Calculated properties

r²SCAN gives monoclinic GaCo5 [C2/m] a C46 of -50.6 GPa.
r²SCAN predicts that Sc4Ru3Rh [I4/mmm] has a C11 of 229 GPa, a C12 of 135 GPa, a C13 of 91.2 GPa, a C33 of 272 GPa, a C44 of 48.0 GPa and a C66 of 91.1 GPa.
r²SCAN gives monoclinic NbTa2Sc3C6 [C2/m] a C44 of 184 GPa, a C55 of 182 GPa, a C66 of 189 GPa, a C15 of -13.5 GPa, a C25 of 14.2 GPa and a C35 of 0.6 GPa.
r²SCAN gives tetragonal Rh2NbMg [I4/mmm] a C11 of 260 GPa, a C12 of 147 GPa, a C13 of 165 GPa, a C33 of 257 GPa, a C44 of 88.4 GPa and a C66 of 112 GPa.
r²SCAN predicts that hexagonal ordered Mg0.5Zn0.5Ag3 [P-6m2] has a C11 of 140 GPa, a C12 of 81.9 GPa, a C13 of 63.0 GPa, a C33 of 164 GPa and a C44 of 19.0 GPa.
r²SCAN predicts that KTlO [C2/m] has a C44 of 16.3 GPa, a C55 of 12.0 GPa, a C66 of 9.0 GPa, a C15 of 1.6 GPa, a C25 of -4.8 GPa and a C35 of -3.7 GPa.
r²SCAN gives tetragonal Al4Pd8Y [I4/mmm] a C11 of 254 GPa, a C12 of 127 GPa, a C13 of 91.4 GPa, a C33 of 232 GPa, a C44 of 38.2 GPa and a C66 of 61.6 GPa.
r2SCAN+rVV10 predicts that monoclinic La4N2Te2Se [C2/m] has a C46 of -1.8 GPa.
r²SCAN predicts that orthorhombic AuRhCa [Imma] has a C44 of 61.5 GPa, a C55 of 65.4 GPa and a C66 of 41.0 GPa.
r2SCAN+rVV10 predicts that monoclinic SnNS [P2_1/c] has a C46 of -7.9 GPa.
r²SCAN gives tetragonal Ru2NbY [P4/mmm] a C11 of 310 GPa, a C12 of 98.5 GPa, a C13 of 113 GPa, a C33 of 244 GPa, a C44 of 59.7 GPa and a C66 of 56.8 GPa.
r²SCAN predicts that Ca3YRhO6 [R-3c] has a C11 of 177 GPa, a C12 of 92.6 GPa, a C13 of 83.0 GPa, a C33 of 289 GPa, a C44 of 71.8 GPa and a C14 of 17.1 GPa.